Simulation summary

[r²SCAN] rhodium (No. 225), chromium substitutional (CrRh) (remark: it's magnetic in only some functionals): ΔV_rel, 216-site supercell = -0.8 Å3, distance from the point-defect atom to the closest rhodium atom = 2.67 Å, net atomic charge of the Cr defect atom from Bader analysis = 1.02 e, local magnetic moment of the Cr defect atom, positive when parallel to the cell's total moment = 2.50 μB
[r²SCAN] IGZO (No. 10), tin-vacancy pair (SnGa–VGa), row-ordered Ga/Zn, charge state -2 (remark: such values missed their lab check): initial-state O 1s core-level shift (CLS) in binding energy vs. pristine bulk, mean over 2 atoms 3.7 Å from the defect centre = -1.01 eV
[r²SCAN] the Σ5 (210)[001] symmetric tilt grain boundary in fluorite NiSi2 (remark: not checked against measurements; a lower structure may exist): excess energy of the grain boundary per unit area = 0.953 J/m^2, interface excess volume per area = 0.22 Å
[RPBE//rev-vdW-DF2] CH3C(CH)NH(ads) → CH3C(CH)N(ads) + H(ads) on Si-terminated CoSi2(111): Ea from the adsorbed reactant = 1.33 eV
[r²SCAN ΔSCF on r²SCAN+rVV10 geometries] GaN(0001) with 0.75 ML OH and 0.25 ML H2O together capping every top Ga atom, surface O atom (bonded to 2 H and Ga; donating an H bond to Cl, donating an H bond to O; level with the adsorbate-free surface's top heavy atom) beside the adsorbed product of the step O-H* + HfCl4 → O-HfCl3* + HCl, areal coverage of 0.95 per square nanometer (remark: its lab check passed, but had no case like this; the slab has an unscreened polarization field; the surface is metastable, as it has a lower form; the slab's own field lowers the top's lines by roughly 0.2 eV against the substrate's; the product may have lower forms): binding energy Eb of the oxygen 1s level with respect to the vacuum level of the surface without adsorbates (calibrated to one measured line) = 538.20 eV
[RPBE on r²SCAN+rVV10 geometries] single Ir adatom on a free-standing pristine 1T-TiS2 monolayer (remark: not checked against measurements): ΔE‡ for passage through the sheet, relative to the landing site = 1.26 eV, trans-sheet penetration energy barrier measured from the deepest adsorption or binding site = 1.45 eV
[r²SCAN+rVV10] anatase TiO2 (001), hydroxylated with 4.7 terminal OH per nm², at a HF coverage of 3.1 per nm², surface unit cell of 1.28 nm²: avg. Bader partial charge prior to modification, surface Ti binding 1 added F = 2.32 e, average Bader charge on surface Ti atoms with 1 added F, after surface modification = 2.36 e, initial mean bond distance to back-bonded O neighbours, intact bonds, for surface Ti that takes up 1 added F = 1.914 Å, final mean length of surviving Ti–O back bonds at surface Ti coordinated by 1 added F = 1.921 Å
[B3LYP-D4/C-PCM] water-induced Nb–O bond scission in aqueous NbO(OH)2-ONbO(OH)2 (a molecular model of Nb2O5), hydrolysis in pure water, 3 additional explicit water molecules (remark: this method missed its lab check; the metal has fewer neighbors than in many solids, so may react far more easily than its film; the metal may hold too few waters; ωB97M-V's barriers on metals are below measured ones; forms with a further bridge, which can be much lower, were left out): increase in Gibbs energy at 25 °C across the pair of points setting the barrier in ωB97M-V = 42.8 kJ mol⁻¹
[HSE06+D3(BJ)//r²SCAN+rVV10] isolated Rh atom on 2×1-reconstructed Si(100) with each dimer atom capped by one Cl, including reactions with the surface (remark: the same calculation in r2SCAN+rVV10 missed its lab check; an atom lies within the surface; it reacts with the surface, and a lower structure may well be missing): adatom binding energy Eb, free-atom reference (positive = bound) = 4.46 eV
[r²SCAN+rVV10] SiOCN (amorphous, 11 at% H, model formula Si40O40N18C10H14), reaction Si-C + HF → Si-F + H-C of one molecule with one Si-C bond, at one 1.84 Å bond picked for a low transition state, with the attacked Si bonded to 2 O, 1 N and 1 C, and the leaving C to 4 Si at angles of 96°, 103° and 119° to the bond (remark: this method missed its lab check on reaction energies; the glass is a bond-switching model): reaction energy relative to the gas-phase molecule and the pristine glass (negative = exothermic) = -1.39 eV
[HSE] alpha-quartz silica (No. 154), carbon-copper pair (C_Si–Cu_i), global-minimum configuration found for each charge state (remark: the supercell may bias an open shell's anisotropy; not checked against measurements): lowest diagonal component of the elastic dipole tensor in its principal axes, for charge state +2 and a Fermi level at the valence band edge (positive if it swells the crystal) = -8.7 eV, middle eigenvalue of the elastic dipole tensor, charge state +2, EF at the valence band maximum (positive for lattice expansion) = -6.8 eV, largest principal elastic dipole component, q = +2, Fermi level referenced to and set at the VBM (positive sign for lattice dilation) = 6.8 eV
[GGA-PBEsol] Cl on O's site in a stack of monoclinic HfO2(010) between W(110) electrodes, 1.9 Å from the terminating plane of the electrode at interface 1, local bonding 1 Hf + 2 W, density per area 9.4×10¹³ cm⁻² (remark: one site in one model; includes another atom's leaving its site; not checked against measurements): ΔEf at the gate-electrode Fermi level, Cl2 and O2 molecules as references = 2.25 eV
[rev-vdW-DF2 on r²SCAN+rVV10 geometries] hydrogenated amorphous SiC with 42 atomic percent hydrogen (simulated as Si40C44H60), reaction Si-CH3 + HF → Si-F + CH4 of one molecule with one Si-CH3 bond, one reaction site selected for a low transition state, bond length 1.85 Å, 4 C on the attacked Si, 3 H and 1 Si on the leaving C, angles to that bond at C of 105°, 111° and 116° (remark: the same calculation in r2SCAN+rVV10 missed its lab check on reaction energies; the glass is a bond-switching model): reaction energy E_rxn (w.r.t. the isolated molecule and bare glass, by-product outgassed, negative if downhill) = -1.74 eV
[binary-encounter-Bethe (BEB) theory on Hartree-Fock orbitals with an ωB97M-V threshold] gaseous MoOS2, name: oxodisulfidomolybdenum (remark: not checked against measurements; Hartree-Fock's electronic state may differ from DFT's): maximum of the total ionization cross section σ_ion(E) for electron collisions = 12.6 Å², electron energy at which the ionization cross section peaks = 68 eV
[r²SCAN] Mn on the Ni site at the coincidence interface between NiAl(110) and O-terminated α-quartz SiO2(0001), solute substitution for Ni at a distance of 1.6 Å from the interface plane, one solute per 1.74 nm², 15:8 surface-cell coincidence, 30° rotation, strain on SiO2 2.9% and 0.8% (remark: not checked against measurements; an idealized interface, with no sites tried inside the SiO2; the partner has distorted): E_seg relative to a substitutional site in bulk NiAl (negative if bound) = -1.55 eV
[transition-state theory on rev-vdW-DF2//r²SCAN+rVV10] bare W(110), tetrakis(dimethylamido)molybdenum adsorbed on a full inhibitor layer of acetylacetone (enol) (bound by Hacac → C5H7O2* + ½ H2; 2.7 per nm²), less one molecule per cell,, 1.48 nm² cell, gas at 10 Pa (remark: not checked against measurements; it binds more strongly between the inhibitors; its electronic state is in doubt; rates may be too high at low temperature; with estimated vibrations): log10 of the equilibrium fractional coverage by the intact molecule at 250 °C, ignoring reactions = -5.9